1. SiH₂SiH₂* + SiH₃* formation from SiH₃SiH₂SiH₂* on the (210) plane of TiSi with a terminating Si layer (unit cell edges b < c < a): RPBE//rev-vdW-DF2 (remark: not checked against measurements; an adsorbate has partly split) reaction energy (each species adsorbed separately) -0.24 eV
2. HBr* + O* -> OH* + Br* step on the Mo(321) slab: r2SCAN+rVV10//rev-vdW-DF2 (remark: not checked against measurements) reaction energy (each species adsorbed separately) -2.14 eV
3. NH₂/NH-terminated amorphous Si₃N₄ (4.3 NH₂/nm², 4.3 NH/nm²), reaction HfI4 → HfI3* + I*, 1.16 nm² cell: rev-vdW-DF2//r2SCAN+rVV10 (remark: not checked against measurements; its edge-sharing tetrahedra may be unusually reactive; one patch of a glass that a learned potential made; the slab has a lower form) reaction energy (from the separated reactants to the adsorbed products) -1.94 eV
4. AlN(0001), with NH2 on three in four of the top Al atoms and NH3 on the rest, reaction N-H* + Ru(dmpd)2 → N-Ru(dmpd)* + Hdmpd (Ru(dmpd)2 = bis(2,4-dimethylpentadienyl)ruthenium), 1.00 nm² cell: rev-vdW-DF2//r2SCAN+rVV10 (remark: not checked against measurements; the polar slab has an unscreened field) reaction energy (from the separated reactants to the adsorbed products) 1.51 eV, reaction energy (from the separated reactants to the separated products) 2.91 eV, reaction energy (from the separated reactants to the separated products, with the surface annealed) 0.15 eV, desorption energy of the gaseous product 1.40 eV
5. reaction Al(CH₃)₂ClI* + TaI₄* → Ta(CH₃)I₄* + Al(CH₃)ClI* on the Al-terminated Al₃Ta(110) surface: r2SCAN+rVV10//rev-vdW-DF2 (remark: this method puts whole depositions too far uphill) reaction energy (each species adsorbed separately) 0.35 eV
6. amorphous SiO2 with 4.1 OH per nm², reaction [C5H13O2Si]* + Ru(chd)(CO)3 → [C5H13O2Si]Ru(chd)(CO)2* + CO (Ru(chd)(CO)3 = tricarbonyl(1,3-cyclohexadiene)ruthenium) at a full inhibitor layer of trimethoxy(propyl)silane (bound by Si(nPr)(OMe)3 + H* → SiC5H13O2* + CH4O; 2.8 per nm²), less one molecule per cell,, 1.45 nm² cell: HSE06-D3(BJ)//r2SCAN+rVV10 (remark: not checked against measurements; one patch of a glass that a learned potential made; the separated products may be too high; the slab has a lower form) reaction energy (from the separated reactants to the separated products) 0.94 eV
7. conversion of adsorbed CH₂CHCHCH₂ and adsorbed oxygen into adsorbed CH₂CHCHCH and adsorbed OH on Ru(101̄1): rev-vdW-DF2 (remark: not checked against measurements) reaction energy (each species adsorbed separately) 0.25 eV
8. NbF_ads + H_ads -> Nb_ads + HF_ads on NbSi₂(101̄2) (Si-terminated): optB88-vdW//rev-vdW-DF2 (remark: this method puts whole depositions too far uphill; the surface itself rearranges) reaction energy (each species adsorbed separately) 2.38 eV
9. fluorinated monoclinic ZrO2(-111), with 18.0 F per nm², etch step HBr(g) → Br (on 1 Zr) + H (on 1 O) (HBr splitting its H-Br bond, starting over Zr and O), 1.33 nm² cell: r2SCAN+rVV10 (remark: not checked against measurements; a surface atom is also pulled from its site; the surface is metastable, as it has a lower form) reaction energy (from the separated reactants to the product) 0.88 eV
10. reaction iPr-dad* → CH3CH(CH2)NCHCHNCH(CH3)CH3* + H* on Ni-terminated δ-Ni2Si(100) (axes b < a < c), iPr-dad: 1,4-diisopropyl-1,4-diazabutadiene: RPBE//rev-vdW-DF2 (remark: not checked against measurements) reaction energy (each species adsorbed separately) 0.62 eV
11. a-SiC:H (42 at.% H, Si₄₀C₄₄H₆₀), reaction Si-H + H2O → Si-OH + H2 of one molecule with one Si-H bond, at one 1.49 Å bond picked for a low transition state, with the attacked Si bonded to H at 1.49, C at 1.86, C at 1.90 and C at 1.92 Å, and the leaving H to 1 Si: r2SCAN+rVV10 (remark: this method missed its lab check on reaction energies; the glass is a bond-switching model) reaction energy (from the free gas and the empty glass, with the by-product removed to the gas, negative if favourable) -1.02 eV
12. the reaction CCCHCH(O)O* → CHCC* + HCOO* on W(110): optB88-vdW//rev-vdW-DF2 (remark: not checked against measurements) reaction energy (each species adsorbed separately) 0.22 eV
13. dissociation of adsorbed CHCHCHCHCCHC into adsorbed CCHCHCHCCHC and H on Rh(111): r2SCAN+rVV10//rev-vdW-DF2 (remark: not checked against measurements; the slab's lower magnetic state isn't used) reaction energy (each species adsorbed separately) -0.29 eV
14. reaction Al(N(CH3)2)2(EtCp)* → Al(N(CH3)2)(EtCp)* + N(CH3)2* on Al/Ir-terminated IrAl(110): r2SCAN+rVV10//rev-vdW-DF2 (remark: this method puts whole depositions too far uphill) reaction energy (each species adsorbed separately) -0.01 eV
15. amorphous Al2O3 with 7.2 OH per nm², reaction O-[C4H12NSi]* + MoCp2H2 → O-MoH(C5H5)2* + [C4H12NSi]H (MoCp2H2 = bis(cyclopentadienyl)dihydridomolybdenum) at a full inhibitor layer of bis(dimethylamino)dimethylsilane (bound by SiMe2(NMe2)2 + H* → SiC4H12N* + C2H7N; 1.8 per nm²), 1.11 nm² cell: rev-vdW-DF2//r2SCAN+rVV10 (remark: not checked against measurements; one patch of a glass that a learned potential made; the slab has a lower form) reaction energy (from the separated reactants to the adsorbed products) 1.40 eV
16. dissociation of adsorbed Al(N(CH₃)₂)2 into adsorbed Al(N(CH₃)₂) and N(CH₃)₂ on Al/Ni-terminated NiAl(110): optB88-vdW//rev-vdW-DF2 (remark: this method puts whole depositions too far uphill) reaction energy (each species adsorbed separately) 0.83 eV
17. fragmentation of adsorbed Mo(CO)₃ into Mo(CO)₂ and CO adspecies on Si-terminated Mo₃Si(110): r2SCAN+rVV10//rev-vdW-DF2 (remark: this method puts whole depositions too far uphill) reaction energy (each species adsorbed separately) 0.32 eV
18. Si₀.₅Ge₀.₅(100)-(2×1), with one H on each dimer atom, etch step (*Ge)(*GeH)(*Si)SiH + F2(g) → (*Ge)(*Si)SiHF + *GeHF (F2 breaking the Si-Ge dimer bond), at a site where one Si atom starts bonded to H at 1.49, Si at 2.36, Ge at 2.40, Ge at 2.45 Å, 1.22 nm² cell: r2SCAN+rVV10 (remark: not checked against measurements; one random arrangement of the alloy) reaction energy (from the separated reactants to the product) -7.13 eV, reaction energy (from the separated reactants to the product, at the best site found) -7.21 eV
19. Mo(C₆H₆)_ads → Mo_ads + C₆H₆_ads step on Si-terminated MoSi₂(112) with the tetragonal structure: optB88-vdW//rev-vdW-DF2 (remark: this method puts whole depositions too far uphill) reaction energy (each species adsorbed separately) 1.58 eV
20. the reaction SiCl3CH3* → SiCl2CH3* + Cl* on Si-terminated NiSi2(111): rev-vdW-DF2 (remark: not checked against measurements) reaction energy (each species adsorbed separately) -0.90 eV
21. SiH₂F₂(a) → SiH₂F(a) + F(a) on the (110) face of CsCl-prototype RuSi terminated by both Ru and Si: r2SCAN+rVV10//rev-vdW-DF2 (remark: not checked against measurements) reaction energy (each species adsorbed separately) 0.94 eV
22. non-crystalline HfO₂ with 6.7 surface OH groups per square nanometer, reaction O-H* + Hf(NMe2)4 → O-Hf(NMe2)3* + HNMe2 (Hf(NMe2)4 = tetrakis(dimethylamido)hafnium) at a full inhibitor layer of trichloro(propyl)silane (bound by Si(nPr)Cl3 + H* → SiC3H7Cl2* + HCl; 2.5 per nm²), 1.19 nm² cell: HSE06-D3(BJ)//r2SCAN+rVV10 (remark: not checked against measurements; a surface atom is drawn up, over an unknown barrier; one patch of a glass that a learned potential made; other bonds change too; the separated products may be too high) reaction energy (from the separated reactants to the separated products) -1.47 eV
23. N loss from TiNBr₃* to give TiBr₃* and N* on N/Ti-terminated TiN(100): RPBE//rev-vdW-DF2 (remark: this method puts whole depositions too far uphill) reaction energy (each species adsorbed separately) 2.46 eV
24. reaction Ir(hfac)(CO)* → Ir(hfac)* + CO* on Ir(111), hfac: hexafluoroacetylacetonate: r2SCAN+rVV10//rev-vdW-DF2 (remark: this method puts whole depositions too far uphill) reaction energy (each species adsorbed separately) 0.15 eV
25. wurtzite CoO(0001) with 5.7 bridging OH per nm² (a model of native cobalt oxide), reaction O-H* + MoO2Cl2 → O-MoO2Cl* + HCl at a full inhibitor layer of acetic acid (bound by AcOH + OH* → C2H3O2* + H2O; 5.7 per nm²), less one molecule per cell,, 1.40 nm² cell: r2SCAN+rVV10 (remark: not checked against measurements) reaction energy (from the separated reactants to the adsorbed products) -1.39 eV, reaction energy (from the separated reactants to the separated products) -0.93 eV
26. splitting of chemisorbed AlH₂F into adsorbed AlH₂ and a fluorine adatom on Al-terminated Al₃Ti(110): r2SCAN+rVV10//rev-vdW-DF2 (remark: this method puts whole depositions too far uphill) reaction energy (each species adsorbed separately) 0.46 eV
27. Si(100)-(2×1) surface with one OH and one H per dimer and all OH groups aligned on one side of the row, reaction O-H* + MoO2Cl2 → O-MoO2Cl* + HCl at a full inhibitor layer of (dimethylamino)trimethylsilane (bound by SiMe3(NMe2) + H* → SiC3H9* + C2H7N; 3.4 per nm²), less one molecule per cell,, 1.18 nm² cell: optB88-vdW//r2SCAN+rVV10 (remark: not checked against measurements) reaction energy (from the separated reactants to the separated products) -0.48 eV
28. the reaction HF* → F* + H* on Ni/Si-terminated NiSi(111): r2SCAN+rVV10//rev-vdW-DF2 (remark: not checked against measurements) reaction energy (each species adsorbed separately) -2.44 eV
29. SiHCl₃* → SiCl₃* + H* on Si-terminated HfSi(210) (b < c < a): r2SCAN+rVV10//rev-vdW-DF2 (remark: not checked against measurements) reaction energy (each species adsorbed separately) -0.31 eV
30. dissociation of adsorbed CH₃N(C)CH₂CN(CH₃)CH₃ into adsorbed CH₃N(C)CH₂CN(CH₂)CH₃ and H on Ni(111): rev-vdW-DF2 (remark: not checked against measurements) reaction energy (each species adsorbed separately) -0.09 eV
31. splitting of chemisorbed TaI₃ into adsorbed TaI₂ and an iodine adatom on Si-terminated TaSi₂(101̄2): optB88-vdW//rev-vdW-DF2 (remark: this method puts whole depositions too far uphill; the surface itself rearranges) reaction energy (each species adsorbed separately) -0.15 eV
32. CH₃CH₂CH₂CH₃* dissociation to CH₃CH₂CH₂CH₂* + H* on the CoSi(100) surface exposing both Co and Si: rev-vdW-DF2 (remark: not checked against measurements) reaction energy (each species adsorbed separately) 0.08 eV